Calculated properties

According to PBE0@PBE, the (101) surface of NaGaSe2 in I4/mcm (4.9 Å film) has an E_vac − E_VBM of 5.41 eV.

At the PBE+D3(BJ) level, a (10-10)-oriented surface of Ge₃Sn in No. 164 (10.8 Å film, hydrogen-capped) shows an E_vac − E_VBM of 4.36 eV.

At the HSE06@PBE level, a two-dimensional structure of HfPtS₄ in No. 12 (2 layers) shows an E_vac − E_VBM of 6.66 eV.

According to PBE+D3, the (11-20) surface of InGaPSb in R3m (8.6 Å film) has an E_vac − E_VBM of 4.82 eV.

At the hybrid DFT (HSE06) level, a (001)-oriented surface of trirutile CoO₆Ta₂ (9.0 Å film) shows an E_vac − E_VBM of 7.40 eV.

Experimentally, CuI (F-43m) has an ionisation energy of 6 eV (photoemission threshold). At the PBE+D3(BJ) level, a (110)-oriented surface of γ-CuI (10.6 Å film) shows an E_vac − E_VBM of 4.67 eV.

According to PBE+D3(BJ), a two-dimensional structure of SSeW in No. 160 (3 layers) (remark: doubtful) has an E_vac − E_VBM of 5.59 eV.

At the hybrid DFT (HSE06) level, a two-dimensional structure of OSn shows an E_vac − E_VBM of 5.91 eV.

At the DFT-PBE level, a (11-20)-oriented surface of Ga₂SiTe in No. 156 (8.3 Å film) shows an E_vac − E_VBM of 4.90 eV.

At the DFT (LDA) level, a (100)-oriented surface of CLi in No. 71 (5.4 Å film) shows an E_vac − E_VBM of 6.15 eV.

At the DFT-PBE level, a (110)-oriented surface of elpasolite CrF₆KRb₂ (6.3 Å film) shows an E_vac − E_VBM of 3.82 eV.

According to DFT-PBE, a (010)-oriented surface of O₄SiSn in No. 65 (12.9 Å film) has an E_vac − E_VBM of 7.23 eV.